According to RPBE//rev-vdW-DF2, a N(CH3)3 overlayer on the Al/Cu-terminated θ-CuAl2(101) surface (1.41 nm² cell) (remark: not checked against measurements) has an average adsorption energy per adsorbate at a coverage of 0.7 nm⁻² (negative if bound) of -0.23 eV, an average adsorption energy per adsorbate at a coverage of 1.4 nm⁻² (negative if bound) of -0.09 eV, an average adsorption energy per adsorbate at a coverage of 2.1 nm⁻² (negative if bound) of 0.03 eV and an average adsorption energy per adsorbate at a coverage of 2.8 nm⁻² (negative if bound) of 0.12 eV.
According to HSE06, an In–Nb defect pair (In_Hf–Nb_Hf) in m-hafnium oxide (charge -1, spin 1/2, about C1 symmetry, nucleus: Hf with 7 O at 2.05 to 2.25 Å, 3.4 Å from the atom with the most spin) (remark: hardly checked against measurements for such a metal; the isotropic part lacks core polarization) has a ¹⁷⁷Hf HFC principal value Aii (lowest in magnitude) of 4.61 MHz, a ¹⁷⁷Hf principal hyperfine coupling constant (middle by magnitude) of 5.34 MHz and a ¹⁷⁷Hf principal hyperfine coupling constant (largest in magnitude) of 6.52 MHz.